ordered ZnS0.5Se0.5 in P3m1 by Stillinger-Weber (force field) (remark: without LO-TO splitting) -> highest Γ-point phonon frequency 446 cm-1
ordered Ga0.5Al0.5BN2 in Pm by PET-OMat-S (machine-learned potential) (remark: without LO-TO splitting) -> highest Γ-point phonon frequency 1028 cm-1